cubic YPt3 (111) on top of orthorhombic Zr3AlN (001) / r²SCAN+rVV10 / work of separation 3.82 J m⁻² / shortest film–substrate distance 2.43 Å / work function difference (YPt3 minus Zr3AlN) 0.449 eV
monoclinic Ga2Se3 (010) on top of orthorhombic CaTiO3 (001) / r²SCAN+rVV10 / work of separation 0.996 J m⁻² / shortest film–substrate distance 1.88 Å / interface dipole (ID) 1.17 eV
I4/mmm VNi3(101) on Pm-3m LaAlO3(110) / r²SCAN+rVV10 (remark: this method failed a lab check: work of separation) / work of separation 2.39 J m⁻²
α-BiTaO4 (100) on top of orthorhombic MgSiN2 (120), lattice match 2 / r²SCAN+rVV10 / work of separation 2.34 J m⁻² / shortest film–substrate distance 1.63 Å / interface dipole (ID) 0.919 eV